Q: What does N12 give for BeS [P42/mnm]?
A: The atomic volume is 14 Å^3/atom.

Task: estimate the GW (G0W0@r2SCAN) result for Ga₂InP₂As [I4̄m2] (at 1 GPa).
Answer: theoretical Eg (direct) 1.758 eV